First-principles data

Calculations on B6NP5 (Pmm2, #25) (-3% biaxial strain parallel to (001)) with TASK yield a theoretical Eg (direct) of 1.300 eV. Calculations on Co7IrTi8 (I4/mmm, #139) (at 8 GPa) with r²SCAN yield a net magnetization of 0.44 μB/atom. With HISS+SOC, we obtain for W2S3Se (R3m) (R3m order with 5% unlike pairs) a theoretical Eg (direct) of 1.902 eV. Calculations on MgCd2Sn2Se5 (R-3m) (R-3m order with 20% unlike pairs) with PET-OMAD-S (machine-learned potential) yield a volume per atom of 23.5 Å³ per atom. With DFT-LDA, we obtain for TlHBr2 (I4/mcm) (+3% shear strain between [110] and [001]) a CBM effective mass of 0.31 m_e. With PET-OMat-S (machine-learned potential), we obtain for LuScZr6 (P-6m2, #187) an E_f of 0.00 eV atom⁻¹. With r²SCAN, we obtain for BGa3P4 (Amm2, #38) (remark: doubtful) a CBM effective mass of 0.36 m_e. In the lab, unstrained NiO (rocksalt, Fm-3m) shows a hole mass of 6 m_e. With HSE, we obtain for nickelous oxide (NiO) (R-3m, #166) (-0.75% [1-100] uniaxial strain) (remark: doubtful) a hole effective mass (harmonic mean over directions) of 0.891 m_e. Calculations on Ti3SiGe (Cmcm) with r²SCAN yield a N(E) within ~0.2 eV of EF of 0.786 states/eV per atom. With PBEsol+D3(BJ), we obtain for CaSr4Zn (P4/mmm, #123) (-3.6% biaxial strain parallel to (001)) a N(E) within ~0.2 eV of EF of 1.122 states/eV per atom. With GGA-PBEsol, we obtain for Cd3STe3Zn (R3m, #160) a volume per atom of 30.1 Å³ per atom. With GGA-PBEsol, we obtain for GaIn3N2Sb2 (Pm, #6) (+2.4% [001] uniaxial strain) a volume per atom of 21.1 Å³ per atom. With SevenNet-0 (machine-learned potential), we obtain for FeCo3Ni3 (R3m) an E_f of 0.07 eV atom⁻¹. Calculations on Cd3SSe4Zn2 (R3m, #160) with r²SCAN yield a volume per atom of 25.7 Å³ per atom. Calculations on CoAgAl6 (P-6m2) with r²SCAN yield a theoretical bandgap energy of 0.00 eV. With MACE-MPA-0 (machine-learned potential), we obtain for plutonium diselenide (PuSe2) (P4/nmm, #129) (+0.5% biaxial strain parallel to (001)) a volume per atom of 23.2 Å³ per atom.